Cu4 Li1 Se4 in #166, no spin by r2SCAN -> theoretical density 5.61 g cm⁻³, energy of cohesion 3.35 eV per atom, total density of states (TDOS) at E_F 0.687 per eV per atom
Ge3 Pt1 Sc3 in #12 by r2SCAN -> theoretical density 7.04 g cm⁻³, energy relative to the most stable decomposition products 20 meV per atom, energy of cohesion 5.18 eV per atom, total density of states (TDOS) at E_F 0.42 per eV per atom
Hf2 O1 Zr1 in #9 by r2SCAN -> theoretical density 11.06 g cm⁻³, energy relative to the most stable decomposition products 6 meV per atom, energy of cohesion 6.79 eV per atom, total density of states (TDOS) at E_F 0.27 per eV per atom
MoAlB MAB phase by PBEsol -> theoretical density 6.46 g cm⁻³, total density of states (TDOS) at E_F 0.24 per eV per atom; vs experiment: density 6.373 g/cm³
antifluorite lithium telluride by r2SCAN+rVV10 -> theoretical density 3.45 g cm⁻³, energy relative to the most stable decomposition products -243 meV per atom, energy of cohesion 3.09 eV per atom; vs experiment: density 3.39 g/cm³ (fluorite, X-ray), cohesive energy 2.97 eV per atom (heats of formation)
CeMgGa in P-62m by r2SCAN -> theoretical density 5.24 g cm⁻³, energy relative to the most stable decomposition products -50 meV per atom, energy of cohesion 3.33 eV per atom, total density of states (TDOS) at E_F 0.14 per eV per atom
Co2 Sn2 Th1 in #129 by r2SCAN -> theoretical density 9.79 g cm⁻³, energy relative to the most stable decomposition products 89 meV per atom, energy of cohesion 4.64 eV per atom, total density of states (TDOS) at E_F 0.57 per eV per atom
ScHf4TaGe4 in P4/m by r2SCAN -> theoretical density 11.08 g cm⁻³, energy relative to the most stable decomposition products 39 meV per atom, energy of cohesion 6.01 eV per atom, total density of states (TDOS) at E_F 0.58 per eV per atom
Sc2SiSe in I41/amd by r2SCAN+rVV10 -> theoretical density 4.02 g cm⁻³, energy relative to the most stable decomposition products 55 meV per atom, energy of cohesion 5.33 eV per atom, total density of states (TDOS) at E_F 0.16 per eV per atom
CsSrH3 in Pm-3m by r2SCAN -> theoretical density 3.23 g cm⁻³
Ca2 Pb1 Sn1 Te4 in #123 by r2SCAN -> theoretical density 5.73 g cm⁻³, energy relative to the most stable decomposition products 9 meV per atom, energy of cohesion 3.56 eV per atom
Mg1 N5 Ti4 in #71 by r2SCAN -> theoretical density 4.99 g cm⁻³, energy relative to the most stable decomposition products 7 meV per atom, energy of cohesion 6.24 eV per atom, total density of states (TDOS) at E_F 0.30 per eV per atom